* SnSb2O6 (R3), ordered R3 structure with 35% unlike-atom pairs: DFT (r2SCAN) energy relative to the R3 ordering with 50% unlike pairs 1.790 meV atom⁻¹
* InAl3O6 (R32), ordered R3 structure with 38% unlike-atom pairs: r2SCAN+rVV10 (remark: doubtful: it includes the strain energy of another functional's geometry) energy relative to the R3 ordering with 50% unlike pairs 4.725 meV atom⁻¹
* LaY3O6 (R32), ordered R3 structure with 38% unlike-atom pairs: MACE-MPA-0 (machine-learned potential) energy relative to the R3 ordering with 50% unlike pairs 4.106 meV atom⁻¹
* AlIn3O6 (R-3), ordered R3 structure with 12% unlike-atom pairs: DFT (r2SCAN) energy relative to the R3 ordering with 50% unlike pairs 24.88 meV atom⁻¹